Computed values

r²SCAN predicts that La3Co7Pd2 in R-3m has a lanthanum 5d density of states at the Fermi energy per eV per lanthanum atom of 0.24, a lanthanum 4f density of states at the Fermi energy per eV per lanthanum atom of 0.040, a cobalt 3d density of states at the Fermi energy per eV per cobalt atom of 0.29 and a palladium 4d density of states at the Fermi energy per eV per palladium atom of 0.064. r²SCAN gives tetragonal Al3 Ta1 in I4/mmm a tantalum 5d density of states at the Fermi energy per eV per tantalum atom of 0.75 and an aluminum 3p density of states at the Fermi energy per eV per aluminum atom of 0.13. r²SCAN gives cubic Cu1 La1 Ru1 Y1 in F-43m a lanthanum 5d density of states at the Fermi energy per eV per lanthanum atom of 0.65, a lanthanum 4f density of states at the Fermi energy per eV per lanthanum atom of 0.080, an yttrium 4d density of states at the Fermi energy per eV per yttrium atom of 0.47, a ruthenium 4d density of states at the Fermi energy per eV per ruthenium atom of 0.71 and a copper 3d density of states at the Fermi energy per eV per copper atom of 0.090. r²SCAN predicts that tetragonal C1 Ca1 Sn1 Y2 in P4/mmm has a calcium 3d density of states at the Fermi energy per eV per calcium atom of 0.047, an yttrium 4d density of states at the Fermi energy per eV per yttrium atom of 0.12, a tin 5s density of states at the Fermi energy per eV per tin atom of 0.003, a tin 5p density of states at the Fermi energy per eV per tin atom of 0.034 and a carbon 2p density of states at the Fermi energy per eV per carbon atom of 0.079. r²SCAN predicts that tetragonal Al1 Ga8 in I4/mmm has a gallium 4s density of states at the Fermi energy per eV per gallium atom of 0.097, a gallium 4p density of states at the Fermi energy per eV per gallium atom of 0.25 and an aluminum 3p density of states at the Fermi energy per eV per aluminum atom of 0.23. r²SCAN gives monoclinic Ni2 Rh1 Sc8 in C2/m a scandium 3d density of states at the Fermi energy per eV per scandium atom of 0.77, a nickel 3d density of states at the Fermi energy per eV per nickel atom of 0.33 and a rhodium 4d density of states at the Fermi energy per eV per rhodium atom of 0.10. r²SCAN gives orthorhombic Ag6 La1 Zn6 in Immm a lanthanum 5d density of states at the Fermi energy per eV per lanthanum atom of 1.23, a lanthanum 4f density of states at the Fermi energy per eV per lanthanum atom of 0.092, a silver 4d density of states at the Fermi energy per eV per silver atom of 0.046 and a zinc 3d density of states at the Fermi energy per eV per zinc atom of 0.008. r²SCAN predicts that LaRhIrGe2 in P4/nmm has a lanthanum 5d density of states at the Fermi energy per eV per lanthanum atom of 0.70, a lanthanum 4f density of states at the Fermi energy per eV per lanthanum atom of 0.091, a rhodium 4d density of states at the Fermi energy per eV per rhodium atom of 0.43, an iridium 5d density of states at the Fermi energy per eV per iridium atom of 0.54, a germanium 4s density of states at the Fermi energy per eV per germanium atom of 0.056 and a germanium 4p density of states at the Fermi energy per eV per germanium atom of 0.38.